DFT results

## yttrium orthoniobate (P2/c), neutral F interstitial defect ($\mathrm{F_{i}}$), 24 atoms/cell
DFT-PBE results
remark: doubtful: the moment doesn't fit the electron count, so bands are partly filled on this k-mesh
net spin magnetisation per cell: 0.819 Bohr magnetons
maximum site-projected spin moment: 0.145 Bohr magnetons

## (11$\bar{2}$0) Al$_{2}$Ni surface (P$\bar{3}$m1), 7.0 Å thin film
PET-OMat-S (machine-learned potential) results
surface formation energy: 1.36 J/m2

## MgPbSeTe (R3m), Au replacing Mg ($\mathrm{Au_{Mg}}$), with 25% gold
DFT-PBE results
computed E$_{LUMO}$ − E$_{HOMO}$: 0.000 eV

## AlInO$_{3}$ (R32), Pb replacing In ($\mathrm{Pb_{In}}$), 1 in every 8 substituted
DFT-PBEsol results
net spin magnetisation per cell: 0.924 Bohr magnetons
maximum site-projected spin moment: 0.219 Bohr magnetons

## (0001) D019 InTi$_{3}$ surface (P6$_{3}$/mmc), 9.5 Å thin film
DFT-PBEsol results
surface formation energy: 1.88 J/m2

## O$_{5}$SnW (Pmc2$_{1}$)
DFT-PBEsol results
volume per atom: 16.0 A^3/atom

## MoSTe$_{7}$W$_{3}$ (Pm), freestanding sheet, 2-layer slab
PBE+D3(BJ) results
cleavage energy: 0.58 J/m2

## Bi$_{3}$Sb$_{3}$Se$_{4}$Te$_{5}$ (Cm), freestanding sheet, 1L
MACE-MPA-0+D3(BJ) (machine-learned potential) results
ΔH$_{f}$: -0.20 eV/atom

## ZnGeO3 (Cm)
DFT-PBEsol results
remark: doubtful
density of states within about 0.4 eV of the Fermi energy: 0.034 states/eV per atom

## Al$_{3}$GaMg$_{2}$O$_{8}$ (R$\bar{3}$m)
DFT-PBEsol results
conduction-band effective mass: 0.35 m_0

## Ge$_{2}$N$_{4}$Si (Pm), O replacing N ($\mathrm{O_{N}}$) (site 1 of 8), 1 in every 16 substituted
DFT (LDA) results
a: 8.041 Å
unit cell dimension b: 3.005 Å
c: 7.914 Å
⟨d$_{NN}$⟩ (dopant site, 3-fold coordination): 1.879 Å
ΔV$_{atom}$/V$_{atom}$: 1.661 %

## AlBN$_{2}$ (P3m1), Fe replacing Al ($\mathrm{Fe_{Al}}$), -1.6% biaxial strain in the (0001) plane, 1/9 doping
DFT-HSE06 results
remark: doubtful
computed largest energy gap near the Fermi level: 3.110 eV

## Ge2SeTe (Cm)
DFT (LDA) results
remark: doubtful
conduction-band effective mass: 0.21 m_0

## Pt$_{2}$S$_{2}$SeTe (Cm)
PET-OMat-S (machine-learned potential) results
remark: doubtful: it relaxed to a cell whose proportions differ from the given one's by over 8%; without LO-TO splitting
highest-frequency Γ mode without LO–TO splitting: 308 1/cm

## Cd$_{3}$Mg$_{2}$SSe$_{5}$Zn (P3m1)
PBE+D3(BJ) results
conduction-band effective mass: 0.12 m_0

## (100) ordered Sc$_{0.6}$In$_{0.4}$N surface (C2/m), 14.0 Å thin film
DFT (LDA) results
remark: doubtful: it includes the strain energy of another functional's geometry
surface formation energy: 3.21 J/m2

## Cd$_{2}$IP (R3m)
PET-MAD-S 1.6 (machine-learned potential) results
volume per atom: 31.7 A^3/atom

## Bi2GaSbTe6 (Cm)
DFT-HSE06 results
computed energy band gap: 0.52 eV

## WRuIr2O8 (P2/m)
DFT-PBE results
ΔH$_{f}$: -1.15 eV/atom

## ordered Sc$_{0.5}$In$_{0.5}$N, (010) surface slab, ≈8-Å-thick layer, film plane {110} in the underlying cubic frame, outermost Sc exchanged for Al
DFT-PBE results
remark: doubtful
vacuum work function: 4.96 eV

## C$_{2}$TaV (I4$_{1}$/amd), neutral antisite Ta on the vanadium sublattice ($\mathrm{Ta_{V}}$), 32 atoms/cell
DFT-PBEsol results
density of states within about 0.4 eV of the Fermi energy: 0.454 states/eV per atom

## Bi$_{3}$SbTe$_{6}$ (Cm), freestanding sheet, 2-layer slab
PBE+D3 results
remark: doubtful
E$_{vac}$ − E$_{CBM}$: 4.37 eV

## Cl$_{6}$CsRbSn (F$\bar{4}$3m)
DFT-PBEsol results
volume per atom: 29.7 A^3/atom

## GeSnO4 (P21/c), (001) surface, 5.1 Å film
DFT-PBE results
computed minimum vertical band gap: 1.159 eV